## monoclinic HfO2 (P2_1/c, No. 14), carbon in an interstitial position (C(i)), charge -1, spin 1/2, about C1 symmetry, nucleus: Hf with 7 O at 2.11 to 2.31 Å and 1 C at 2.17 Å, 2.17 Å from the atom with the most spin
HSE results
remark: this charge is never the stable one; the isotropic part lacks core polarization
principal ¹⁷⁷Hf hyperfine value (smallest in size): 3.38 MHz
principal ¹⁷⁷Hf hyperfine value (middle in size): 3.99 MHz
principal ¹⁷⁷Hf hyperfine value (largest in size): 11.1 MHz